Simulation summary

Within SevenNet-0 (machine-learned potential), sodium tetrathiotantalate (Na3TaS4) (I-42m) (remark: without LO-TO splitting) is found to have a highest optical phonon frequency at Γ of 429 cm-1. A S substitutional on Se (site 5 of 5) in Zr4SnSe5Te5 (P3m1) (sublattice concentration 1/20) was studied in r2SCAN+D3(BJ), where its density of states within about 0.4 eV of the Fermi energy equals 0.200 states/eV per atom. Within PBEsol, the SrMgSe2(10-10) surface (R-3m) (9.5 Å thick film) (remark: doubtful: the cells may differ in a second way, such as a distortion that only some of them made, so their differences needn't come from the stated change) is found to have an electron affinity of 3.5 eV. the Cr2WMoN4(11-20) surface (P-6m2) (5.6 Å thick film) was studied in PBEsol (remark: doubtful), where its net spin moment equals 0.2 Bohr magnetons per atom. A vanadium substitutional on Nb in Nb2Ni7 (C2/m) (V doping level: 25%) was studied in r2SCAN, where its density of states within about 0.4 eV of the Fermi energy equals 0.908 states/eV per atom. the NiSbTe(0 0 1) surface (P2_13) (9.4 Å thick film) was studied in N12 (remark: doubtful: it includes the strain energy of another functional's geometry), where its γ_surf equals 0.4 J m⁻². Within PBEsol, a Ni substitutional on Co in HfFeCoGa (F-43m) (sublattice concentration 1/8) is found to have a density of states within about 0.4 eV of the Fermi energy of 0.539 states/eV per atom. Within PBEsol, a Si substitutional on Al in MgLaPt4Al2 (R-3m) (sublattice concentration 1/8) is found to have a substitutional energy of 0.5 eV. Within PBEsol, In3GaP3Sb (Amm2) is found to have an incompressibility of 62 GPa. Within rev-vdW-DF2, a neutral missing Cu atom (site 1 of 4) in AgCu3In (P-1) (supercell size: 30 atoms, reference: pure elements) (remark: doubtful: it includes the strain energy of another functional's geometry) is found to have a defect formation energy of 0.5 eV. the TiTaAlN(11-20) surface (P-6m2) (7.5 Å thick film) was studied in HSE12s+SOC, where its density of states within about 0.2 eV of the Fermi energy equals 0.442 states/eV per atom. Within r2SCAN, the Sn3Te(1 1 0) surface (P4/mmm) (12.3 Å thick film) is found to have a WF of 4.1 eV. the Al5Si(10-10) surface (P-62m) (4.2 Å thick film) was studied in PBEsol, where its WF equals 4.1 eV. Bi substituting for Ba in Ba2NbIrO6 (Fm-3m) (1 in 8) was studied in SOGGA11-X, where its calculated energy separation between the highest filled and lowest empty states equals 0.000 eV and its largest local spin magnetic moment μ_spin equals 0.206 μ_B. TaMoS2Te2 (Pm) was studied in r2SCAN+rVV10, where its density of states within about 0.4 eV of the Fermi energy equals 0.528 states/eV per atom. the Pd3Cu2(1 1 0) surface (P4/mmm) (7.7 Å thick film) was studied in HSE06 (remark: doubtful: it includes the strain energy of another functional's geometry), where its γ_surf equals 1.5 J m⁻². Within PET-OMat-S (machine-learned potential), Ca2Ru4B2SnSi3 (I4mm) is found to have a VRH shear modulus G of 80.09 GPa, a VRH-averaged elastic modulus E of 200.2 GPa, a highest Γ-point phonon frequency of the simulation cell of 709.2 cm-1, an alloy formation enthalpy from the P4/mmm parent compounds CaRu2BSi2 and CaRu2BSn2 of 12.80 meV atom⁻¹, a ν_H of 0.250 and a longitudinal sound speed in the polycrystalline material of 6.261 km s⁻¹. Lu substituting for Sc in ScCu2O4 (C2/c) (1 in 4) was studied in PBEsol+DMFT (remark: doubtful: the cells may differ in a second way, such as a distortion that only some of them made, so their differences needn't come from the stated change), where its largest paramagnetic-state d-shell local moment at long times equals 0.650 μ_B and its maximum equal-time d-shell moment equals 0.898 μ_B. A (11-20) film of Sc2SnN (roughly 10 angstroms thick, using the ordered phase's crystallographic axes) was studied in vdW-DF3-opt2, where its WF equals 3.4 eV. Within HISS, the BaAg2SiSe2Te2(1 1 0) surface (Fmm2) (10.9 Å thick film) is found to have a calculated minimum direct band gap of 2.305 eV. A Ni substitutional on Ir in Ru2IrCo (P-6m2) (Ni doping level: 25%) was studied in TM (remark: doubtful), where its net spin magnetisation per cell equals 4.001 μ_B. the Na3CoO2(1 0 0) surface (P4_2/mnm) (13.9 Å thick film) was studied in PBEsol, where its electron affinity equals 1.8 eV. A Ta substitutional on Nb in Nb2Pd9Bi (P4/mmm) (sublattice concentration 1/4) was studied in r2SCAN+SOC, where its substitutional energy equals -0.2 eV. Within r2SCAN, HfZrSbAs (P-6m2) is found to have a ΔE_f of -1.0 eV/atom.